According to HSE06 on r2SCAN geometries, an O atom (of a hydroxyl; neighbours In at 2.18 Å (which has 6 O), In at 2.20 Å (6 O), In at 2.24 Å (6 O); H at 1.022 Å; 1.02 Å from the defect) at interstitial H (charge +1; as a hydroxyl; nearest metals In at 2.4 Å, In at 2.4 Å, In at 2.8 Å, In at 2.9 Å and In at 2.9 Å) in amorphous In-Ga oxide (In:Ga = 3:1) (remark: such values missed their lab check; a learned potential made the glass; the sign means little, as η is near 1) has a ¹⁷O quadrupolar coupling constant C_Q of -3.56 MHz and a quadrupolar asymmetry parameter ηQ of 0.93.
At the HISS level, a Si vacancy near the interface of SiO2 on Si(001) (model 2) (2.7 Å into the Si from interface 1) (remark: one site in one model; includes a wider rearrangement of the stack; the same calculation in HSE06 missed its lab check) shows an E(+1/0) − EV, with EV of Si of 0.40 eV and an E(0/-1) − EV, with EV of Si of 0.80 eV.